DFT results

crystal	symmetry	method	calculated bandgap [eV]
LiSnTa₂S₄	P-3m1	r2SCAN+rVV10	0.0
KNbO3	Ima2	r²SCAN	3.6
Ti₂N	Pnma	r²SCAN	0.0
TlCuZn2Te4	I-42m	HSE06	0.8
PNH₅Cl	Pmn2₁	HSE06	5.5
CdMn2O4	I41/amd	PBE	1.0
RbSbAs	C2/m	HSE06	0.6
HgV₂O₆	I4/mmm	r2SCAN+U	3.2